DFT results

| Compound | Space group | System | Functional | Result |
|---|---|---|---|---|
| MoZrSe4 | - | sheet, in the unit cell of MoReSe4 | rev-vdW-DF2 | DOS within ~0.2 eV of EF 0.704 states/eV per atom |
| WVS2Te2 | P-6m2 | on the lattice of WMoS2Te2 | GGA-PBE | DOS within ~0.2 eV of EF 0.360 states/eV per atom; spin polarisation near the Fermi level -39.85 %; maximum atom-resolved spin moment 0.961 Bohr magnetons |
| TiCoSi | No. 189 | (0001) in-plane biaxial strain of +0.5% | r²SCAN | DOS within ~0.2 eV of EF 0.672 states/eV per atom; elastic strain energy 0.685 meV/atom; mean in-plane stress σ∥ (positive = tensile) 1.641 GPa |
| TiVO4 | No. 119 | - | LAK | DOS within ~0.2 eV of EF 0.564 states/eV per atom; spin polarisation near the Fermi level 100 %; maximum atom-resolved spin moment 1.064 Bohr magnetons |
| ZrNiSi2 | No. 123 | in the unit cell of TiNiSi2 | WC | DOS within ~0.2 eV of EF 0.396 states/eV per atom; maximum atom-resolved spin moment 0.000 Bohr magnetons |
| CuZnPCl | - | sheet | GGA-PBEsol | DOS within ~0.2 eV of EF 0.954 states/eV per atom; spin polarisation near the Fermi level -58.26 %; maximum atom-resolved spin moment 0.213 Bohr magnetons |
| CaN2 | I4/mmm | - | GGA-PBEsol | DOS within ~0.2 eV of EF 0.429 states/eV per atom; avg. Fermi velocity vF 5.668 10⁵ m/s |
| hexagonal close-packed osmium | - | - | GGA-PBEsol | DOS within ~0.2 eV of EF 0.575 states/eV per atom; avg. Fermi velocity vF 7.955 10⁵ m/s |
| LuNi5 | No. 191 | (11-20) in-plane biaxial strain of +2.4% | DFT-LDA | DOS within ~0.2 eV of EF 1.241 states/eV per atom; spin polarisation near the Fermi level -7.61 %; maximum atom-resolved spin moment 0.181 Bohr magnetons |
| Ge3Sn | P-4m2 | +2% biaxial strain in the (100) plane | WC | DOS within ~0.2 eV of EF 0.086 states/eV per atom |
| Cd4Sn3Pb | I-42m | on the lattice of In4Sn3Pb | GGA-PBEsol | DOS within ~0.2 eV of EF 0.597 states/eV per atom |
| Ti3NiSi4 | No. 25 | under 8 GPa | AM05 | DOS within ~0.2 eV of EF 0.566 states/eV per atom |
| silicon-II | - | - | GGA-PBEsol | DOS within ~0.2 eV of EF 0.352 states/eV per atom; avg. Fermi velocity vF 12.84 10⁵ m/s |
| ordered PtPdGe0.5Si1.5 | No. 6 | - | DFT-LDA | DOS within ~0.2 eV of EF 0.244 states/eV per atom |
| Co2OS | No. 160 | - | GGA-PBEsol | DOS within ~0.2 eV of EF 1.773 states/eV per atom; avg. Fermi velocity vF 1.063 10⁵ m/s; maximum atom-resolved spin moment 1.900 Bohr magnetons |
| Fe5Pt3Ni2 | P4/mmm | at 5 GPa | GGA-PBEsol | DOS within ~0.2 eV of EF 0.699 states/eV per atom; spin polarisation near the Fermi level -41.61 %; maximum atom-resolved spin moment 2.722 Bohr magnetons |